Simulation summary

Mg2Pd4Sn3 (C2/m), (001) surface, 9.1 Å film / HSE12 / computed bandgap energy: 0.0 eV
CdSn5Te2S4 (C2/m) / WC (remark: doubtful: the gap is so narrow that the bands may be crossed or inverted) / computed bandgap energy: 0.0 eV
HfCrAl4 (Pmma), (001) surface, 13.1 Å film / HSE06 / computed bandgap energy: 0.0 eV
LiInSi2O6 (C2/c), (001) surface, 10.1 Å film / HSE06 / computed bandgap energy: 3.5 eV
RuRh3 (Pm-3m), (111) surface, 8.7 Å film / r2SCAN+SOC / computed bandgap energy: 0.0 eV
Ti2In3 (P4/m), (100) surface, 10.1 Å film / HSEsol / computed bandgap energy: 0.0 eV
ZnMoN2 (P6_3mc), (11-20) surface, 7.2 Å film / PBEsol / computed bandgap energy: 0.0 eV
CoPt2Cu, (110) thin film, about 8 Å thick, with Ir for the outermost Co / vdW-DF2 / computed bandgap energy: 0.0 eV
Ba2SrZn2Ga2 (R-3m), (11-20) surface, 11.2 Å film / HISS / computed bandgap energy: 0.0 eV
TaW2Mo4 (Cm), (010) surface, 7.9 Å film / HSE06 / computed bandgap energy: 0.0 eV
CaLaCo4Ge4 (P4/mmm), (101) surface, 14.8 Å film / r2SCAN-L / computed bandgap energy: 0.0 eV
In2Ga3PAs4 (Imm2), (100) surface, 8.2 Å film / LDA / computed bandgap energy: 1.1 eV
ordered InP0.5Sb0.5 (P2_1/m) / BEEF-vdW / computed bandgap energy: 0.0 eV
ordered Sn0.5Ge1.5C (P3m1), (11-20) surface, 5.4 Å film / HSE06 / computed bandgap energy: 0.0 eV
PtCu4 (I4/m) / optB88-vdW / computed bandgap energy: 0.0 eV
FrAu3Se2 (C2/m) / SCAN / computed bandgap energy: 2.3 eV